First-principles data

Calculations on (CH3)3CN on Si-terminated Mo3Si(110) with optB88-vdW//rev-vdW-DF2 (remark: the same calculation in rev-vdW-DF2 missed its lab check) yield a formation energy referenced to gas-phase CH4, NH3 and H2 of 1.71 eV. Calculations on Cl_i in a-Ga2O3 (at a site where it rests at charge -1 as a chloride ion, with Cl bonded to Ga at 2.20 Å, Fermi level at the conduction band minimum, against ½Cl2) with HSE06 hybrid DFT (remark: a learned potential made the glass; not checked against measurements; one site in one model) yield a formation energy in charge state -1 of -1.51 eV. With HSE06 (relaxed in HSE06), we obtain for N_O in amorphous In-Ga-Zn-O (In:Ga:Zn = 3:1:2) (O site originally coordinated by three In at 2.07, 2.13 and 2.15 Å, Fermi level at the CBM, relative to ½N2 and ½O2) (remark: a learned potential made the glass; not checked against measurements, and a related check on crystals missed; one site in one model) a formation energy in charge state 0 of 4.59 eV and a formation energy in charge state -1 of 4.93 eV. Calculations on Rh(211) with adsorbed CH2C(O)CHC(C)O with optB88-vdW//rev-vdW-DF2 (remark: the same calculation in rev-vdW-DF2 missed its lab check) yield a formation energy referenced to gas-phase CH4, H2O and H2 of 5.04 eV. Calculations on Al(CH3)2Cl2 adsorbed on the Al/Ni-terminated NiAl(110) surface with RPBE//rev-vdW-DF2 (remark: the same calculation in rev-vdW-DF2 missed its lab check) yield a reaction energy to form it from solid aluminum and gaseous CH4, HCl and H2 of -0.83 eV. Calculations on an O vacancy near the interface of amorphous ZrO2 on amorphous Al2O3 (3.0 Å into the amorphous Al2O3 from interface 1, at a site bonded to 3 Al, Fermi level at the VBM of amorphous ZrO2, against O2 molecules) with HISS (remark: one site in one model; not converged with the cell's size; a lower structure may be missing; not checked against measurements) yield a defect formation energy in charge state +2 of -3.44 eV. Calculations on Ta(NH)I2(ads) on nitrogen-terminated ε-TaN(10-11) with r2SCAN+rVV10//rev-vdW-DF2 (remark: the same calculation in rev-vdW-DF2 missed its lab check) yield a reaction energy to form it from solid tantalum and gaseous HI, NH3 and H2 of -6.31 eV. With r2SCAN+rVV10//rev-vdW-DF2, we obtain for Mo(111) with adsorbed BH (remark: the same calculation in rev-vdW-DF2 missed its lab check) a formation energy ΔE_f with respect to gaseous BH3 and H2 of -1.96 eV. With DD-PBE0, we obtain for interstitial oxygen in low-density amorphous InGaZnO4 (4.75 g/cm³) (at a site where it rests at charge 0 as a peroxide ion, with O bonded to Zn at 1.95 Å, In at 2.15 Å, and O bonded to Zn at 2.12 Å, In at 2.29 Å, In at 2.31 Å, Fermi level at the conduction band minimum, against ½O2) (remark: a learned potential made the glass; not checked against measurements, and a related check on crystals missed; a single hole may be bound too weakly; one site in one model) a formation energy in charge state -1 of -0.53 eV. Calculations on N_O in amorphous In-Ga-Zn-O (In:Ga:Zn = 2:1:2) (O site, original bond lengths Ga–O 1.94 Å, Zn–O 1.98 and 1.99 Å, In–O 2.22 Å, E_F at the CBM, referenced to ½N2 and ½O2) with r2SCAN meta-GGA (remark: a learned potential made the glass; not checked against measurements, and a related check on crystals missed; a single hole may be bound too weakly; one site in one model; includes a lasting rearrangement of the glass) yield a formation energy in charge state 0 of 4.80 eV. With DD-PBE0, we obtain for an interstitial O2 molecule in amorphous In-Ga-Zn oxide (In:Ga:Zn = 2:1:1) (adjacent to a void, where the 0 charge state is a spin-triplet O2 molecule with one O coordinated to Zn at 2.43 Å and the other to no cation, E_F at the conduction band edge, with respect to gaseous O2) (remark: a learned potential made the glass; not checked against measurements, and a related check on crystals missed; without dispersion; one site in one model) a formation energy in charge state 0 of 0.45 eV, a formation energy in charge state -1 of -0.03 eV and a formation energy in charge state -2 of -1.22 eV. Calculations on the N_O defect in a-Ga-Zn-O (Ga/Zn = 1/2) (in place of an O atom that was bonded to Ga at 1.83 and 1.85 Å and Zn at 1.99 Å, Fermi level at the bottom of the conduction band, with 1/2 N2 and 1/2 O2 as references) with r2SCAN meta-GGA (remark: a learned potential made the glass; not checked against measurements, and a related check on crystals missed; one site in one model) yield a formation energy in charge state +1 of 6.07 eV and a formation energy in charge state -1 of 3.53 eV. With RPBE//rev-vdW-DF2, we obtain for CH2OH adsorbed on the Co/Si-terminated CoSi2(110) surface (remark: the same calculation in rev-vdW-DF2 missed its lab check) a formation energy referenced to gas-phase CH4, H2O and H2 of 1.57 eV. With HSE06 hybrid DFT, we obtain for Cl on O's site in amorphous In-Ga-Zn oxide (In:Ga:Zn = 1:3:2) (at an O site originally bonded to Ga at 1.84 Å, Ga at 1.85 Å, Zn at 1.99 Å, Fermi level at the conduction band minimum, against ½Cl2 and ½O2) (remark: a learned potential made the glass; not checked against measurements; one site in one model; includes a lasting rearrangement of the glass) a formation energy in charge state -1 of 2.75 eV. Calculations on a neutral Ir vacancy in IrO2 (space group P42/mnm) with PBEsol on r2SCAN geometries (remark: not checked against measurements) yield a formation energy relative to bulk Ir of 2.99 eV. Calculations on Cu(111) with adsorbed CH2C(O)CHNCH2O with optB88-vdW//rev-vdW-DF2 (remark: the same calculation in rev-vdW-DF2 missed its lab check) yield a ΔE_f [CH4(g)/H2O(g)/NH3(g)/H2(g) reference] of 5.66 eV. Calculations on surface-bound Mo(NH2)(HF)F3 on (001)-oriented, Mo/N-terminated beta-phase Mo2N with rev-vdW-DF2 (remark: this method missed its lab check) yield a reaction energy to form it from solid molybdenum and gaseous HF, NH3 and H2 of -5.40 eV. Calculations on interstitial O in amorphous In-Ga-O with an In/Ga atomic ratio of 3/1 (at a site where it rests at charge 0 as a peroxide ion, with O bonded to In at 2.16 Å, In at 2.25 Å, In at 2.45 Å, and O bonded to Ga at 2.01 Å, In at 2.10 Å, Fermi level at the conduction band minimum, against ½O2) with HSE06 (relaxed in HSE06) (remark: a learned potential made the glass; not checked against measurements, and a related check on crystals missed; one site in one model; a lower form of another sort isn't counted) yield a formation energy in charge state -1 of 0.91 eV. With r2SCAN+rVV10//rev-vdW-DF2, we obtain for Hf(HN(CH3)2)(N(CH3)2)3(NH2) adsorbed on Hf/N-terminated HfN(100) (remark: the same calculation in rev-vdW-DF2 missed its lab check; the program warned about an electronic state) a reaction energy to form it from solid hafnium and gaseous CH4, NH3 and H2 of 1.25 eV. With optB88-vdW//rev-vdW-DF2, we obtain for atomic O adsorbed on Al-terminated θ-CuAl2(001) (remark: the same calculation in rev-vdW-DF2 missed its lab check) a formation energy ΔE_f with respect to gaseous H2O and H2 of -2.29 eV. With r2SCAN meta-GGA, we obtain for interstitial H atom in the vicinity of the a-HfO2/a-Al2O3 interface (host a-HfO2, depth from interface 2: 4.5 Å, bonded neighbors: 1 O at q = +1, 2 Hf at q = -1, Fermi level: VBM of a-HfO2, reservoir: H2 molecules) (remark: one site in one model; not checked against measurements) a defect formation energy in charge state +1 of -2.12 eV. With r2SCAN meta-GGA, we obtain for an N vacancy near the SiO2/Si3N4 interface (a-SiO2 side, 1.1 Å from interface 1, site with 3 Si nearest neighbors, Fermi level at the valence band maximum of a-Si3N4, N2 molecule reference) (remark: one site in one model; the defect moves or rebonds away from this site; probably a metastable form; not converged with the cell's size; not checked against measurements) a defect formation energy in charge state -1 of 5.08 eV. Calculations on Ni(CH3NC(CH3)NCH2)(Me-amd) adsorbed on Ni/Si-terminated NiSi(111) (Me-amd: N,N'-dimethylacetamidinate) with RPBE//rev-vdW-DF2 (remark: the same calculation in rev-vdW-DF2 missed its lab check) yield a reaction energy to form it from solid nickel and gaseous CH4, NH3 and H2 of 9.17 eV. With HISS, we obtain for F on O's site in amorphous In-Ga oxide (In:Ga = 1:2) (mean over sites, Fermi level at the conduction band minimum, against ½F2 and ½O2) (remark: a learned potential made the glass; not checked against measurements; some sites trap no further electrons) a formation energy in charge state +1 of -0.08 eV. With rev-vdW-DF2, we obtain for TiH(NH)F adsorbed on N/Ti-terminated TiN(100) (remark: this method missed its lab check) a reaction energy to form it from solid titanium and gaseous HF, NH3 and H2 of -3.15 eV. With r2SCAN+rVV10//rev-vdW-DF2, we obtain for SiN on Si-terminated TaSi2(10-12) (remark: the same calculation in rev-vdW-DF2 missed its lab check) a formation energy referenced to gas-phase NH3, SiH4 and H2 of -0.94 eV. With r2SCAN+rVV10//rev-vdW-DF2, we obtain for atomic H adsorbed on Ru(0001) precovered with 7.5 CO per nm² (1.59 nm² cell) (remark: the same calculation in rev-vdW-DF2 missed its lab check on clean surfaces) an E_form (ref. H2(g)) of -0.60 eV. With r2SCAN+rVV10//rev-vdW-DF2, we obtain for Ir(cyclo[CCHCHCHCH])(C2H4)2 adsorbed on Al/Ir-terminated IrAl(110) (remark: the same calculation in rev-vdW-DF2 missed its lab check) a reaction energy of formation from solid iridium, gaseous CH4 and gaseous H2 of 9.49 eV. With RPBE//rev-vdW-DF2, we obtain for Ir(111) with adsorbed CHCH(O)CHC (remark: the same calculation in rev-vdW-DF2 missed its lab check) a formation energy referenced to gas-phase CH4, H2O and H2 of 6.60 eV. Calculations on N on O's site in amorphous In-Ga-Zn oxide (In:Ga:Zn = 4:2:3) (at an O site originally bonded to Ga at 1.80 Å, Zn at 1.89 Å, In at 2.14 Å, Fermi level at the conduction band minimum, against ½N2 and ½O2) with HSE06 hybrid DFT (remark: a learned potential made the glass; not checked against measurements, and a related check on crystals missed; one site in one model) yield a formation energy in charge state +1 of 5.62 eV and a formation energy in charge state -1 of 3.82 eV. With r2SCAN+rVV10//rev-vdW-DF2, we obtain for P atom adsorbed on the Al-terminated Al3Ta(110) surface (remark: the same calculation in rev-vdW-DF2 missed its lab check) a formation energy ΔE_f with respect to gaseous PH3 and H2 of -0.85 eV. With DD-PBE0, we obtain for interstitial O in amorphous Ga-Zn-O with an Ga/Zn atomic ratio of 2/1 (where the defect of charge 0 is a peroxide species, first O coordinated to Ga at 1.89 Å and Zn at 2.22 Å, second to Ga at 1.86 Å and Zn at 2.05 Å, E_F at the bottom of the conduction band, with respect to 1/2 O2) (remark: a learned potential made the glass; not checked against measurements, and a related check on crystals missed; a single hole may be bound too weakly; one site in one model) a formation energy in charge state -1 of -0.80 eV.